Calculated properties

Task: estimate the HSE06 result for a pair made of antisite As on the Ga sublattice and B substituting for Ga (AsGa–BGa) in zincblende GaAs (charge +1, spin 1/2, about Cs symmetry, nucleus: As with 1 B at 2.14 Å and 3 Ga at 2.49 Å, 3.43 Å from the atom with the most spin) (remark: the isotropic part lacks core polarization; in a test radical the isotropic part was over 25% off the all-electron value).
Answer: ⁷⁵As isotropic hyperfine coupling constant a_iso 90.1 MHz and ⁷⁵As dipolar hyperfine coupling A_dip (A∥ = A_iso + 2A_dip) 5.79 MHz